First-principles data

- Al2CS in R3m, neutral S-on-C antisite, 28-atom supercell, referenced to the pure elements: DFT-LDA (remark: doubtful: it includes the strain energy of another functional's geometry) formation energy E_f -1.48 eV
- Cs3BrI2 in Cmmm, (100)-oriented surface, slab thickness = 9.4 Å: DFT (PBEsol) nearest-neighbor distance averaged over all atoms 3.762 Å, film thickness t from the outermost nuclear positions 6.365 Å, closest atom–atom distance 3.704 Å